First-principles data

Compound, Space group, Functional, Calculated least direct gap [eV], expt.
orthorhombic HgSe, Pnma, HSE06, 2.25, HgSe (F-43m): band gap 0.0 eV (zero-gap material)